At the r²SCAN level, ordered BaHf0.5Ti0.5O3 (space group P4mm, No. 99) shows a G-modulus of 101 GPa and an elastic modulus of 249 GPa.

According to r²SCAN, Sc3PdAl3Si2 (scandium palladium aluminum silicide) (space group P-62m, No. 189) has a G-modulus of 77 GPa and an elastic modulus of 190 GPa.

At the r²SCAN level, intermetallic La2PtCu3 (space group Fmmm, No. 69) shows a G-modulus of 13 GPa and an elastic modulus of 38 GPa.

According to r²SCAN, intermetallic Ag3Al5 (space group Cm, No. 8) has a G-modulus of 43 GPa and an elastic modulus of 112 GPa.